Simulation summary

Crystal, Case, Functional, Remark, "Integrated IR absorption intensity per cell, polarised along the surface normal [km/mol]"
Q³ α-cristobalite SiO2(101) surface (4.9 SiOH nm⁻²), "band of the Si-O stretch of OH bonded to Hf and Si (one mode per cell) at the reacting site before the step Hf-O-H* + SiMe3(NMe2) → Hf-O-SiMe3* + HNMe2 (earlier: HfCl4 binds at O-H and loses Cl as HCl, then H2O replaces the grafted group's Cl with OH, releasing HCl (three times)), simulation cell of 1.6 nm²", rev-vdW-DF2, not checked against measurements, 25